Simulation summary

Compound & Case & Functional & Remark & Result \\
\hline
a-InGaZnO$_{4}$ cooled at a rate of 270 × 10¹² K/s & O atom (bonded to 1 Ga and 2 Zn; 3.68 Å from the defect) at interstitial H (charge -1; as H on metal; nearest metals Ga at 1.7 Å, Zn at 1.8 Å, Zn at 2.6 Å, In at 3.0 Å and Ga at 3.1 Å) & r2SCAN & such values missed their lab check; a learned potential made the glass; usually not the lowest form at this charge; the sign means little, as η is near 1 & quadrupole coupling C_Q of ¹⁷O 4.73 MHz; field-gradient asymmetry η 0.96 \\
a rearranged form of bare β-Ga2O3(010), after replacing 2.9 O per nm² by 2 Cl each & 1.37 nm² cell & r2SCAN+rVV10 & a rebuilt layer, which a real surface needn't reach & mean Bader charge (added Cl bonded to 2 Ga) -0.58 e; mean Cl-Ga bond length (added Cl bonded to 2 Ga) 2.339 Å \\
amorphous In-Ga oxide (In:Ga = 1:2) & In atom (neighbours O at 2.03, 2.04, 2.20, 2.22 and 2.30 Å; H at 2.19 Å; nearest metal Ga at 3.07 Å; 2.19 Å from the defect) at an O vacancy holding two H (charge +1; as two H on metals; the missing O was bonded to 1 In and 2 Ga; nearest metals Ga at 1.8 Å, In at 2.4 Å, In at 3.1 Å, Ga at 3.3 Å and Ga at 3.4 Å) & r2SCAN & a learned potential made the glass; this form is never the stable one in HSE06 & net s spin on the atom (in its PAW sphere) -0.003 electrons; net p spin on the atom (in its PAW sphere) -0.001 electrons; net d spin on the atom (in its PAW sphere) 0.003 electrons \\
gaseous ZnMe(nPr) & name: methyl(propyl)zinc & B2GP-PLYP-D3(BJ)//ωB97X-D3(BJ) & - & vertical ionization energy 8.87 eV \\
OSG network (SiCOH) of composition Si$_{30}$C$_{10}$O$_{55}$H$_{30}$ with a third as many CH3 groups as silicon atoms & reaction Si-O + HF → Si-F + H-O of one molecule with one Si-O bond, for one 1.63 Å Si–O bond chosen for its low-energy transition state, attacked Si coordinated by 4 O, leaving O by 2 Si, Si–O–Si angle 127° & r2SCAN+rVV10 & this method missed its lab check on reaction energies; the glass is a bond-switching model & free energy of reaction (each gas at 1 bar, 25 °C) -0.13 eV; free energy of reaction (each gas at 1 bar, 400 °C) 0.41 eV; free energy of reaction (each gas at 1 bar, 900 °C) 1.10 eV \\
dissociative ionization of gas-phase GaH$_{2}$(AsH$_{3}$) by electron impact to give GaH(AsH$_{3}$)⁺ + H + 2e⁻ & - & r2SCAN-D4//ωB97X-D3(BJ) & not checked against measurements & thermochemical threshold energy at 0 K 9.31 eV \\
non-crystalline SiO$_{2}$ with 4.1 surface OH groups per square nanometer & Mo(CO)6 adsorbed on a full inhibitor layer of 1,3-dimethylimidazol-2-ylidene (bound by IMe + H* → C5H9N2*; 0.7 per nm²), cell footprint 1.45 nm², gas pressure set to 10 Pa & transition-state theory on rev-vdW-DF2//r2SCAN+rVV10 & not checked against measurements; one patch of a glass that a learned potential made; the slab has a lower form; with estimated vibrations & log10 of the equilibrium fractional coverage by the intact molecule, ignoring reactions (250 °C) -8.3 \\
baddeleyite (ZrO$_{2}$) & Re substituting for Zr, total spin moment of 1 μB in the -4 charge state and 0 μB in the -5 charge state & DD-r2SCAN & one charge is never the lowest (negative U); the host also self-traps holes; such values missed their lab check & emission width at 0 K (hole capture at charge -5) 0.49 eV \\